First-principles data

| formula | space group | case | theory | remark | result | observed |
|---|---|---|---|---|---|---|
| cubic Nb-Ga-Sn compound Nb6GaSn | Pm-3 | - | r2SCAN+rVV10 | the magnetic order is undecided | net magnetization 0.21 μ_B/atom | - |
| orthorhombic ordered CdTe0.25Se0.75 | Pmm2 | - | strained cells' stresses (r2SCAN+rVV10) | - | longitudinal modulus CL as entered in AMSET 70 GPa | - |
| rhombohedral BO3Rh | R-3c | temperature: 300, mass of: Rh, mass: 27.0 | Boltzmann equation in r2SCAN, with Rh's mass set to 27 | - | Tr(κph)/3 at room temperature from the phonon Boltzmann equation at the r2SCAN level, with one atomic species assigned a different mass 72.13 W/m·K; phonon thermal conductivity κph in the highest-κ direction at room temperature, from the Boltzmann equation with r2SCAN and a modified mass for one element 75.47 W/m·K; r2SCAN BTE phonon thermal conductivity κph in the direction of poorest heat conduction at room temperature, with one element assigned a different mass 70.46 W/m·K; lattice thermal conductivity anisotropy κ_max/κ_min at room temperature with one element's mass changed (BTE, r2SCAN) 1.07; κ_lat (avg., isotopically pure, 300 K, r2SCAN-BTE, mass of one element modified) 73.44 W/m·K; mean phonon Γ/ω at room temperature (r2SCAN BTE, atomic mass of one species altered) 0.30 % | - |
| LiNbO3-type ZnSnO3 | R3c | - | HSE06 | - | calculated direct band gap 3.20 eV; calculated band-gap energy (incl. SOC) 3.19 eV; density ρ 6.87 g/cm3; energy relative to the most stable decomposition products 42 meV per atom | band gap 3.4 eV |
| tetragonal CuIn3Sb2Te2(001) | P-4m2 | - | r2SCAN+rVV10 | - | surface energy per unit area 0.37 J m⁻² | - |
| triclinic Mg3TcN4 (magnesium technetium nitride) | P-1 | - | r2SCAN | - | calculated band gap 0.00 eV | - |
| SnAs4O12 | Pbcn | gap: HSE06, wavelength: 589, thickness: 500 | r2SCAN with spin-orbit coupling, by independent particles and with the shift to HSE06's gap, where absorption reaches 1 per μm | 0.42 eV above the gap | photon energy at which the absorption coefficient reaches 1 μm⁻¹ with spin-orbit coupling 4.75 eV | - |
| orthorhombic Sr-Au-Zn compound Sr2Au5Zn5 | Pmmm | - | r2SCAN | - | net magnetization 0.00 μ_B/atom | - |
| monoclinic La2PtSi2 (lanthanum platinum silicide) | C2/m | - | r2SCAN | - | formation enthalpy -1.06 eV atom⁻¹ | - |
| tetragonal TaVO4 (tantalum vanadium oxide) | I4_1md | - | HSE06 | - | phonon MFP at 50% of cumulative κL at room temperature from the HSE06 Boltzmann transport equation 74.0 nm; fraction of the scattering of heat-carrying phonons arising from four-phonon (4ph) processes in an HSE06 Boltzmann transport calculation at room temperature 5.3 % | - |
| orthorhombic beryllium silicon nitride | - | - | TASK | - | calculated min. direct gap minus Eg (TASK mGGA) 0.16 eV | - |
| tetragonal Ca-Sc-Au compound CaSc4Au5(110) | P4/mmm | - | r2SCAN | - | work function φ 3.49 eV | - |
| monoclinic Cd2Mg2Se3Te | C2 | - | r2SCAN+rVV10 | - | phononic thermal conductivity κph parallel to the crystallographic a axis at room temperature from the BTE at the r2SCAN level 4.44 W/m·K; BTE-calculated b-direction phonon thermal conductivity κph at room temperature in r2SCAN 4.20 W/m·K; lattice contribution to the c-axis thermal conductivity at room temperature from Boltzmann transport theory at the r2SCAN level 4.42 W/m·K; r2SCAN BTE mean free path Λ50 at 50% thermal conductivity accumulation at room temperature 125.7 nm; isotopically pure average lattice thermal conductivity at room temperature (r2SCAN, BTE) 4.47 W/m·K; r2SCAN BTE 4ph share of heat-carrying phonon scattering at room temperature 17.9 % | - |
| Er3GaS6 | Cmc21 | - | r2SCAN+rVV10 | - | formation enthalpy -2.03 eV atom⁻¹ | - |
| orthorhombic LaTh3Sb4 (lanthanum thorium antimonide) | Cmmm | - | r2SCAN | - | Drude plasma frequency calculated with r2SCAN 4.17 eV; 300 K resistivity of 8-nm-wide square nanowires calculated with the r²SCAN functional 35.8 micro-ohm cm; ρph(77 K) from Ziman's formula with r2SCAN 4.68 micro-ohm cm; Drude relaxation time at room temperature (r2SCAN) 12.4 fs; temperature coefficient of resistivity (TCR) due to electron-phonon scattering at room temperature, calculated with r2SCAN 0.345 % per K; resistivity anisotropy ρ_max/ρ_min 1.05 | - |
| monoclinic ClO3SnTb | C2/m | - | r2SCANh | 4f levels left out | calculated direct band gap 4.98 eV; calculated band-gap energy (incl. SOC) 4.93 eV | - |
| rhombohedral Ba5OS4 | R-3m | - | HSE06 | - | net magnetization 0.00 μ_B/atom | - |
| CsAg3Te3 | C2/m | - | r2SCAN | - | net magnetization 0.00 μ_B/atom | - |
| W3Mo | Fm-3m | - | r2SCAN | - | cell volume per atom 15.8 A^3/atom | - |
| MgHgSe2 | I-42d | - | r2SCAN | - | formation enthalpy -0.85 eV atom⁻¹ | - |
| cubic Fe-Zn compound FeZn3 | Pm-3m | - | r2SCAN | - | bulk modulus B 120 GPa | - |
| tetragonal BS4Y5 | I4/m | - | time-dependent r2SCAN | - | energy loss at the strongest EEL peak by time-dependent density functional theory 18.3 eV | - |
| tetragonal Mg-Pd-Pt compound MgPd2Pt5 | I4/mmm | - | r2SCAN+rVV10 | - | net magnetization 0.00 μ_B/atom | - |
| rhombohedral ordered Bi2Te1.5S1.5(10-17) | R3m | - | r2SCAN+D4 | - | surface energy per unit area 0.46 J m⁻² | - |